Simulation summary

Crystal & Symmetry & Case & Functional & Result \\
\hline
PbZn4S4Te & R3m, No. 160 & constrained to the CdZn4S4Te lattice & r²SCAN & lowest zone-center optical phonon frequency (negative if imaginary) -36.91 cm-1 \\
SrTeF6 & C2/m, No. 12 & - & PET-MAD-S 1.6 (machine-learned potential) & lowest zone-center optical phonon frequency (negative if imaginary) -63.55 cm-1 \\
SrMgZn2Ge2 & P-3m1 & -0.8% biaxial strain in the (0001) plane & HSE & lowest zone-center optical phonon frequency (negative if imaginary) 51.68 cm-1 \\
MgCr2O5 & Cmcm, No. 63 & - & GGA-PBEsol & lowest zone-center optical phonon frequency (negative if imaginary) 90.38 cm-1 \\
ZrSn2S2Se4 & C2/m, No. 12 & under 2 GPa & r²SCAN+D3(BJ) & lowest zone-center optical phonon frequency (negative if imaginary) 34.66 cm-1 \\
hexagonal-diamond Ge & P63/mmc & - & MACE-MPA-0 (machine-learned potential) & lowest zone-center optical phonon frequency (negative if imaginary) 75.73 cm-1 \\
Ca2InO3F & P4/nmm & - & SevenNet-0 (machine-learned potential) & lowest zone-center optical phonon frequency (negative if imaginary) -156.9 cm-1 \\
Ti3RePd2 & P4/mmm, No. 123 & constrained to the Ti3ReNi2 lattice & HSE & lowest zone-center optical phonon frequency (negative if imaginary) 109.0 cm-1 \\
Sn2Ge5C & Cmm2, No. 35 & biaxial ε_∥ = +1.6%, (100) plane & PET-OMat-S (machine-learned potential) & lowest zone-center optical phonon frequency (negative if imaginary) 58.82 cm-1 \\
TaRh2 & Cmmm, No. 65 & biaxial ε_∥ = +0.8%, (001) plane & r²SCAN & lowest zone-center optical phonon frequency (negative if imaginary) 86.07 cm-1 \\
Ba2AuAs & R3m, No. 160 & - & PET-OMat-S (machine-learned potential) & lowest zone-center optical phonon frequency (negative if imaginary) 42.67 cm-1 \\
BaCu2TiS3Se & P1, No. 1 & - & GGA-PBEsol & lowest zone-center optical phonon frequency (negative if imaginary) 44.16 cm-1 \\
rhombohedral barium bismuthate & - & -0.8% axial strain in the [0001] direction & r²SCAN & lowest zone-center optical phonon frequency (negative if imaginary) 17.29 cm-1 \\
ScMoN3 & Cmcm, No. 63 & constrained to the YMoN3 lattice & r²SCAN & lowest zone-center optical phonon frequency (negative if imaginary) 52.05 cm-1 \\
Na3LiSr2O4 & Cm & - & r²SCAN & lowest zone-center optical phonon frequency (negative if imaginary) 98.65 cm-1; average high-frequency dielectric constant 3.111; mean long-wavelength refractive index 1.764 \\
NbIrNiZn & I-4m2, No. 119 & - & GGA-PBEsol & lowest zone-center optical phonon frequency (negative if imaginary) 158.4 cm-1 \\